Calculated properties

- Hg4Zn3Se2Te5 (R3m), ε_biax = +2.4% in the (11-20) plane, all other strains zero: Stillinger-Weber (force field) minimum optical phonon frequency ω_min at the Γ point (imaginary modes negative) 19.57 cm-1
- TaAg2 (Cmcm): HSE06 hybrid DFT DOS near EF (about ±0.2 eV) 0.401 states/eV per atom
- MgBiSbF12 (P1), ε_biax = +3% in the (001) plane: PET-OMat-S+D3(BJ) (machine-learned potential) volume 14.8 Å^3/atom
- SrCaAl4O8 (Pm): DFT (PBEsol) average electronic part of the relative permittivity 3.337, n∞ (orientational average) 1.827